{"formula": "Hf2TiSnS8", "sg": "C2/m", "case": "two-dimensional (2D) nanosheet, N = 2 layers", "xc": "r2SCAN", "theoretical bandgap [eV]": 0.9}
{"formula": "ScPt2Zn", "sg": "I-4m2", "xc": "HSE06", "theoretical bandgap [eV]": 0.0}